c-GaN:Mg ([Mg] = 10^18 cm⁻³, growth temperature 1350 °C, anion share 1) was studied in r2SCAN, where its Fermi energy at 300 K equals 0.136 eV.
Within r2SCAN, gallium-doped GeO2 with a dopant concentration of 10^19.3 cm⁻³, annealed at 1100 °C after growth at 1300 °C, an anion share of 1 and a hydrogen partial pressure of 10^−0.5 bar (remark: hydrogen from H2 or its compound with the anion, whichever gives it the lower chemical potential) is found to have a Fermi energy at 300 K of 0.0544 eV, an acceptor level measured from the valence-band edge of 0.112 eV, a log₁₀ of the concentration of compensating charges in cm⁻³ of 12.71, a log₁₀ of the solute saturation concentration in cm⁻³ of 20.78 and a supersaturation expressed as a chemical potential difference of -0.997 eV.
lithium-doped ZnO with a dopant concentration of 10^15 cm⁻³, annealed at 850 °C after growth at 850 °C, an anion share of 0.9 and a hydrogen partial pressure of 10^0 bar was studied in r2SCAN (remark: hydrogen from H2 or its compound with the anion, whichever gives it the lower chemical potential), where its Fermi energy at 300 K equals 0.294 eV and its acceptor level measured from the valence-band edge equals 0.234 eV.